compound  space group  system  method  remark  result
V2CuS4  Imm2  -  DFT (r2SCAN)  -  density of states within about 0.2 eV of the Fermi level 0.670 states/eV per atom
Ni1 P2  Pnnm  constrained to the NiAs2 lattice  hybrid DFT (HSE06)  -  density of states within about 0.2 eV of the Fermi level 0.257 states/eV per atom
Ti6Ga2C  P4/mmm  +2% uniaxial strain along [001], other dimensions held  DFT (r2SCAN)  -  density of states within about 0.2 eV of the Fermi level 0.969 states/eV per atom; energy relative to the unstrained cell 3.767 meV/atom; uniaxial stress, positive in tension 3.838 GPa
Nb3 Ta1  P2/m  constrained to the TaMo3 lattice  DFT (r2SCAN)  -  density of states within about 0.2 eV of the Fermi level 1.265 states/eV per atom; Drude plasma energy (mean over directions) 9.094 eV; resistivity times mean free path, ρλ (mean over directions) 4.157 10⁻¹⁶ Ω m²
Ag1 Al4  R-3m  -1% [11-20] uniaxial strain  HSEsol  -  density of states within about 0.2 eV of the Fermi level 0.251 states/eV per atom; energy relative to the unstrained cell 0.962 meV/atom; uniaxial stress, positive in tension -1.591 GPa
P1 Pd2  Fm-3m  -  hybrid DFT (HSE06)  -  density of states within about 0.2 eV of the Fermi level 0.518 states/eV per atom; mean Fermi velocity 7.578 10⁵ m/s
Ag2 As3 Cu1 Sr3  R32  -  hybrid DFT (HSE06)  -  density of states within about 0.2 eV of the Fermi level 0.052 states/eV per atom
CaLaPdZn  Amm2  -  TPSS  -  density of states within about 0.2 eV of the Fermi level 0.755 states/eV per atom; mean Fermi velocity 3.294 10⁵ m/s
Au1 Cu7  Fm-3m  -  DFT (r2SCAN)  -  density of states within about 0.2 eV of the Fermi level 0.295 states/eV per atom
Nb4WC2N3  P-6m2  -  AM05  -  density of states within about 0.2 eV of the Fermi level 0.344 states/eV per atom
Mg1 Rh1 Y2  P4/mmm  -  DFT-LDA  -  density of states within about 0.2 eV of the Fermi level 0.846 states/eV per atom
Ca1 Hf1 Ir1  P4/nmm  -  rev-vdW-DF2  -  density of states within about 0.2 eV of the Fermi level 1.054 states/eV per atom
Hg4SSe3  R-3m  -  DFT (r2SCAN)  doubtful  density of states within about 0.2 eV of the Fermi level 0.460 states/eV per atom
CuTaAl6  P4/mmm  on the lattice of TiTaAl6  MS2  -  density of states within about 0.2 eV of the Fermi level 0.508 states/eV per atom
Ba1 Pt2 Zn2  I4/mmm  -  r2SCAN+SOC  -  density of states within about 0.2 eV of the Fermi level 0.369 states/eV per atom
Zr2TaSe4Te2  P3m1  -  DFT-LDA  -  density of states within about 0.2 eV of the Fermi level 0.408 states/eV per atom